First-principles data

Calculations on Ti₅VRh₆ in No. 123 with r2SCAN yield a density of 8.59 g/cm³, an energy above competing phases of 57 meV/atom, a cohesive energy of 5.79 eV/atom and a states at Fermi level of 1.03 per eV per atom.

Calculations on Sc₄SbS₃ in No. 194 with r2SCAN yield a density of 4.26 g/cm³, an energy above competing phases of 33 meV/atom, a cohesive energy of 5.28 eV/atom and a states at Fermi level of 0.55 per eV per atom.

Calculations on Hg7Cd8RuSe8S8 in P1 with r2SCAN+rVV10 yield a density of 6.50 g/cm³, an energy above competing phases of 124 meV/atom and a cohesive energy of 2.57 eV/atom.

With r2SCAN, we obtain for Ti3NbAl2 in P-3m1 a density of 4.86 g/cm³, an energy above competing phases of 1 meV/atom, a cohesive energy of 4.96 eV/atom and a states at Fermi level of 0.99 per eV per atom.

Calculations on CaHf₂₃N₁₂ in No. 25 with PBEsol yield a density of 13.07 g/cm³, an energy above competing phases of 51 meV/atom and a states at Fermi level of 0.40 per eV per atom.

Calculations on Sm₂Ru in No. 62 with r2SCAN yield a density of 8.89 g/cm³, an energy above competing phases of 35 meV/atom and a states at Fermi level of 0.64 per eV per atom.

With r2SCAN+rVV10, we obtain for Mg₃SeS₂ in No. 9 a density of 2.53 g/cm³, an energy above competing phases of 50 meV/atom and a cohesive energy of 3.96 eV/atom.

Calculations on Ti3Pd4 in I4/mmm with r2SCAN yield a density of 8.70 g/cm³, an energy above competing phases of 22 meV/atom, a cohesive energy of 4.93 eV/atom and a states at Fermi level of 0.86 per eV per atom.

Calculations on MgSnAsP in No. 24 with r2SCAN+rVV10 yield a density of 3.97 g/cm³, an energy above competing phases of 3 meV/atom and a cohesive energy of 3.37 eV/atom.

With r2SCAN, we obtain for PbZrO4 in P2/c a density of 7.64 g/cm³, an energy above competing phases of 35 meV/atom and a cohesive energy of 5.63 eV/atom.

Calculations on Ag₂CdSiTe₃Se in No. 8 with r2SCAN+rVV10 yield a density of 5.76 g/cm³, an energy above competing phases of 41 meV/atom and a cohesive energy of 3.05 eV/atom.

Calculations on RbPt₄Ge₄ in No. 87 with r2SCAN yield a density of 10.61 g/cm³, an energy above competing phases of -2 meV/atom, a cohesive energy of 4.83 eV/atom and a states at Fermi level of 0.14 per eV per atom.

Calculations on Y₂CoGe₆ in No. 65 with r2SCAN yield a density of 6.47 g/cm³, a cohesive energy of 4.49 eV/atom and a states at Fermi level of 0.337 per eV per atom.

With r2SCAN, we obtain for InTe₃ in No. 204 a density of 5.36 g/cm³, an energy above competing phases of 248 meV/atom, a cohesive energy of 2.34 eV/atom and a states at Fermi level of 0.67 per eV per atom.

With r2SCAN, we obtain for Be4Te3Se in P-4m2 a density of 4.87 g/cm³, an energy above competing phases of 28 meV/atom and a cohesive energy of 3.62 eV/atom.

With r2SCAN, we obtain for Hf₃Zr₂Ge₃ in No. 193 a density of 10.08 g/cm³, an energy above competing phases of 28 meV/atom, a cohesive energy of 6.07 eV/atom and a states at Fermi level of 0.41 per eV per atom.